| formula | symmetry | system | theory | remark | result |
|---|---|---|---|---|---|
| PtCu4Ga | P-3m1, trigonal | (10-10) slab, 3.6 Å film | r2SCAN | - | near-Fermi-level density of states (DOS, window half-width ≈ 0.2 eV) 0.457 states/eV per atom |
| BaNiGa2 | R-3m, rhombohedral | (10-10) slab, 7.2 Å film | r2SCAN | - | near-Fermi-level density of states (DOS, window half-width ≈ 0.2 eV) 0.750 states/eV per atom |
| B2 HfRu | Pm-3m | (110) surface, 18.1 Å film | rev-vdW-DF2 | - | near-Fermi-level density of states (DOS, window half-width ≈ 0.2 eV) 0.451 states/eV per atom |
| Ag2In3 | P4/mbm, tetragonal | - | HSE06 | doubtful | near-Fermi-level density of states (DOS, window half-width ≈ 0.2 eV) 0.307 states/eV per atom |
| Au3Zn | P-6m2 | (11-20) surface, 5.8 Å film | r2SCAN | doubtful | near-Fermi-level density of states (DOS, window half-width ≈ 0.2 eV) 0.402 states/eV per atom |
| Ti2Co3Al | Cmmm, orthorhombic | - | r2SCAN+rVV10 | - | near-Fermi-level density of states (DOS, window half-width ≈ 0.2 eV) 0.326 states/eV per atom; degree of spin polarisation around EF 93.34 %; maximum site-projected spin moment 1.161 μ_B |
| LuPo | Fm-3m | - | r2SCAN | - | near-Fermi-level density of states (DOS, window half-width ≈ 0.2 eV) 0.649 states/eV per atom; mean carrier speed at the Fermi energy 7.150 10⁵ m/s |
| LaY4Al2 | R-3m | (10-11) surface, 4.5 Å film | PBEsol | - | near-Fermi-level density of states (DOS, window half-width ≈ 0.2 eV) 1.485 states/eV per atom |